{"compound": "TaNb2C3(010) slab", "space_group": "Immm", "system": "8.9 Å slab", "method": "PBEsol", "specific surface energy [J/m2]": 1.77}
{"compound": "hexagonal nickel nitride(11-20) slab", "system": "6.9 Å slab", "method": "PBE", "specific surface energy [J/m2]": 1.73}
{"compound": "ScInN2(11-20) slab", "space_group": "P3m1", "system": "7.1 Å slab", "method": "PBEsol", "specific surface energy [J/m2]": 1.55}
{"compound": "half-Heusler LiCdAs(110) slab", "space_group": "F-43m", "system": "11.2 Å slab", "method": "PET-MAD-S 1.6 (machine-learned potential)", "specific surface energy [J/m2]": 0.60}